BaSrCaIn₆O₁₂ in P6̄, #174, (112̄0) surface | DFT (r2SCAN) (remark: may be polar) | surface energy 1.72 J/m²
CrRu₃ in P6₃/mmc, #194, (0001) surface | DFT (r2SCAN) | surface energy 2.45 J/m²
Fe₇Co₄Ga in P1̄, #2, (001) surface | DFT (r2SCAN) | surface energy 2.29 J/m²
W31Cd in Fm-3m, (311) surface | DFT (r2SCAN) | surface energy 3.76 J/m²
CrCd4In7Sn4As16 in I-4, (101) surface | DFT (r2SCAN) | surface energy 0.64 J/m²
Ni₂Ga₃Ge in R3m, #160, (0001) surface, no spin | DFT (r2SCAN) | surface energy 1.10 J/m²
Nb₂O₂(Se₂O₅)(SeO₃)₂ in Pc, #7, (011) surface | r2SCAN+rVV10 | surface energy 0.63 J/m²
CoB in Cmcm, #63, (010) surface, no spin | DFT (r2SCAN) | surface energy 2.80 J/m²
Ti₅Sn₄ in P6₃/mcm, #193, (112̄1) surface | DFT (r2SCAN) | surface energy 1.35 J/m²
VIr₃ in Pm3̄m, #221, (110) surface | DFT (r2SCAN) | surface energy 3.30 J/m²
Na₇LiSr₈Mn₈H₄₈ in Cm, #8, (11̄0) surface | DFT (r2SCAN) (remark: may be polar) | surface energy 0.40 J/m²
TiSi2O6 in C2/c, (110) surface | DFT (r2SCAN) | surface energy 0.74 J/m²
ordered In₀.₂₅Ga₀.₇₅Se in P3m1, #156, (0001) surface | r2SCAN+rVV10 | surface energy 0.13 J/m²
TlAg2GaTe4 in I-4, (001) surface | r2SCAN+rVV10 | surface energy 0.41 J/m²
SrBi3 in Pm-3m, (211) surface | DFT (r2SCAN) | surface energy 0.45 J/m²
ordered InAs₀.₇₅P₀.₂₅ in P4̄3m, #215, (100) surface | r2SCAN+rVV10 | surface energy 0.91 J/m²
Cs3Ag3Bi2 in R-3m, (0001) surface | DFT (r2SCAN) | surface energy 0.16 J/m²
Cs₄SrBr₆ in R3̄c, #167, (112̄0) surface | r2SCAN+rVV10 | surface energy 0.19 J/m²
Fe₃Al₂Ge in P6₃/mmc, #194, (0001) surface | r2SCAN+rVV10 | surface energy 2.06 J/m²
Ni8ZnSi2 in Immm, (100) surface, no spin | DFT (r2SCAN) | surface energy 2.22 J/m²
NbPd6In in P4/mmm, (113) surface | DFT (r2SCAN) | surface energy 1.69 J/m²
Tl₃BSe₃ in P2₁/m, #11, (101̄) surface | DFT (r2SCAN) | surface energy 0.14 J/m²
Zr5CuIn3 in P-62m, (21-30) surface | DFT-PBEsol | surface energy 1.76 J/m²
BaMg₂O₃ in P3̄m1, #164, (011̄1) surface | DFT (r2SCAN) | surface energy 0.24 J/m²
Ba₂MgB₆O₁₂ in R3̄, #148, (101̄4) surface | DFT (r2SCAN) | surface energy 0.61 J/m²
Bi₆SbO₁₂ in R3̄, #148, (0001) surface | DFT-PBEsol | surface energy 0.43 J/m²
HfNb₃C₄ in Cmmm, #65, (100) surface | DFT (r2SCAN) | surface energy 1.60 J/m²
Ca₇Cu₁₆MoS₁₆ in C2/m, #12, (101̄) surface | DFT (r2SCAN) | surface energy 0.68 J/m²
GaTe in R3m, (11-20) surface | r2SCAN+rVV10 | surface energy 0.70 J/m²
HfSnO₄ in P2/c, #13, (010) surface | DFT (r2SCAN) | surface energy 1.47 J/m²
NiSiO₃ in C2/c, #15, (100) surface | r2SCAN+U | surface energy 1.30 J/m²
K₆BeO₄ in P6₃mc, #186, (0001) surface | r2SCAN+rVV10 (remark: may be polar) | surface energy 0.66 J/m²